Computed values

## BiCrSe3 [P21/m]
r2SCAN+rVV10 results
mean phonon frequency ⟨ω⟩ for Bi atoms: 84 1/cm
mean phonon frequency ⟨ω⟩ for Cr atoms: 205 1/cm
mean phonon frequency ⟨ω⟩ for Se atoms: 139 1/cm

## GaAlN2 [Pmc21], holes
r2SCAN+SOC results
S at carrier concentration 1e+18 cm⁻³ and T = 600 K: 747 μV/K
S at carrier concentration 1e+19 cm⁻³ and T = 600 K: 549 μV/K
S at carrier concentration 1e+20 cm⁻³ and T = 600 K: 353 μV/K
S at carrier concentration 1e+21 cm⁻³ and T = 600 K: 172 μV/K